Calculated properties

Task: estimate the HSE06 result for YZnPO [R-3m] (+2.25% shear strain between [1-100] and [11-20]).
Answer: average distance from each atom to its closest neighbor 2.299 Å, d_min(P–first shell) 2.363 Å and maximum first-shell P–neighbour separation r_max 2.564 Å